Compound	Symmetry	Case	Theory	Elastic constant C33 [GPa]	Elastic constant C44 [GPa]	Poisson's ratio (Hill average)	Longitudinal speed of sound in a polycrystal [km/s]	Transverse speed of sound in a polycrystal [km/s]	Elastic Debye temperature [K]
Ta4V3	P6/mmm	-	GGA-PBEsol	345.9	67.39	0.361	4.693	2.187	292.0
TaCu2Al5	I4/mmm	at 6 GPa	r2SCAN meta-GGA	152.2	116.8	0.347	5.836	2.825	394.3
ordered CdS0.25Te0.75	P3m1	-	r2SCAN meta-GGA	73.76	11.92	0.353	3.360	1.599	167.4
Pt2AuTe6	P-31m	-	GGA-PBEsol	81.80	41.40	0.283	3.445	1.895	216.2